Simulation summary

When phenacite-type Ge3N4 is calculated with hybrid DFT (HSE06), the computed band gap is 3.76 eV.
When rhombohedral ThNF (R-3m) is calculated with an optimally tuned hybrid (PBE-based), the tuned share of exact exchange at short range is 17.2 % and the spread of the Wannier function that it's tuned on is 2.70 Å².